Calculations on Ni3MgB2 (P6422) with r2SCAN meta-GGA yield an elastic modulus c11 of 356 GPa, an elastic modulus c12 of 146 GPa, an elastic modulus c13 of 101 GPa, an elastic modulus c33 of 471 GPa and an elastic modulus c44 of 66.3 GPa.
Calculations on Li5ReN4 (Pmmn) with r2SCAN meta-GGA yield an elastic modulus c11 of 140 GPa, an elastic modulus c12 of 50.6 GPa, an elastic modulus c13 of 40.2 GPa, an elastic modulus c22 of 148 GPa, an elastic modulus c23 of 36.0 GPa and an elastic modulus c33 of 145 GPa.
Calculations on SnBaGe3O9 (P-6c2) with r2SCAN meta-GGA yield an elastic modulus c11 of 151 GPa, an elastic modulus c12 of 65.9 GPa, an elastic modulus c13 of 79.0 GPa, an elastic modulus c33 of 186 GPa and an elastic modulus c44 of 40.3 GPa.
With r2SCAN meta-GGA, we obtain for Pd13Se2 (P-1) an elastic modulus c44 of 49.2 GPa, an elastic modulus c55 of 40.8 GPa, an elastic modulus c66 of 27.3 GPa, an elastic modulus c14 of -11.9 GPa, an elastic modulus c15 of 28.3 GPa and an elastic modulus c16 of -10.4 GPa.
Calculations on AlAu4 (Cmmm) with r2SCAN meta-GGA yield an elastic modulus c44 of 38.7 GPa, an elastic modulus c55 of 1.1 GPa and an elastic modulus c66 of 45.6 GPa.
With r2SCAN meta-GGA, we obtain for MgAg2Al2 (C2/m) an elastic modulus c46 of 1.1 GPa.
With r2SCAN meta-GGA, we obtain for Al3Co (C2/m) an elastic modulus c11 of 243 GPa, an elastic modulus c12 of 73.8 GPa, an elastic modulus c13 of 67.5 GPa, an elastic modulus c22 of 268 GPa, an elastic modulus c23 of 65.1 GPa and an elastic modulus c33 of 261 GPa.
With r2SCAN meta-GGA, we obtain for BiSc4P2 (Cmcm) an elastic modulus c11 of 157 GPa, an elastic modulus c12 of 62.3 GPa, an elastic modulus c13 of 44.5 GPa, an elastic modulus c22 of 113 GPa, an elastic modulus c23 of 64.0 GPa and an elastic modulus c33 of 139 GPa.
Calculations on triclinic CaGe2O5 with r2SCAN meta-GGA yield an elastic modulus c44 of 71.2 GPa, an elastic modulus c55 of 67.3 GPa, an elastic modulus c66 of 80.6 GPa, an elastic modulus c14 of -5.9 GPa, an elastic modulus c15 of 41.6 GPa and an elastic modulus c16 of -40.4 GPa.
With r2SCAN meta-GGA, we obtain for Al5PdRhCa (Imm2) an elastic modulus c11 of 95.1 GPa, an elastic modulus c12 of 70.0 GPa, an elastic modulus c13 of 72.8 GPa, an elastic modulus c22 of 149 GPa, an elastic modulus c23 of 76.3 GPa and an elastic modulus c33 of 126 GPa.
With r2SCAN meta-GGA, we obtain for alpha-PbO2-type GeO2 (Pbcn) an elastic modulus c11 of 405 GPa, an elastic modulus c12 of 173 GPa, an elastic modulus c13 of 176 GPa, an elastic modulus c22 of 441 GPa, an elastic modulus c23 of 166 GPa and an elastic modulus c33 of 494 GPa.
Calculations on BaMg2PtIn (I4mm) with r2SCAN meta-GGA yield an elastic modulus c11 of 59.7 GPa, an elastic modulus c12 of 34.5 GPa, an elastic modulus c13 of 43.4 GPa, an elastic modulus c33 of 66.3 GPa, an elastic modulus c44 of 22.5 GPa and an elastic modulus c66 of 13.9 GPa.
With r2SCAN meta-GGA, we obtain for SnIr2Sr2 (C2/c) an elastic modulus c44 of 32.8 GPa, an elastic modulus c55 of 41.0 GPa, an elastic modulus c66 of 44.8 GPa, an elastic modulus c15 of -17.7 GPa, an elastic modulus c25 of -3.7 GPa and an elastic modulus c35 of -5.5 GPa.
Calculations on perovskite VTmO3 with r2SCAN+U yield an elastic modulus c44 of 72.8 GPa, an elastic modulus c55 of 82.6 GPa and an elastic modulus c66 of 116 GPa.
Calculations on SnGaCu (R-3m) with r2SCAN meta-GGA yield an elastic modulus c11 of 113 GPa, an elastic modulus c12 of 62.7 GPa, an elastic modulus c13 of 63.0 GPa, an elastic modulus c33 of 109 GPa, an elastic modulus c44 of 21.7 GPa and an elastic modulus c14 of -1.5 GPa.
Calculations on CuMgSr (C2/m) with r2SCAN meta-GGA yield an elastic modulus c44 of 22.1 GPa, an elastic modulus c55 of 5.4 GPa, an elastic modulus c66 of 21.1 GPa, an elastic modulus c15 of 5.9 GPa, an elastic modulus c25 of 1.6 GPa and an elastic modulus c35 of -5.4 GPa.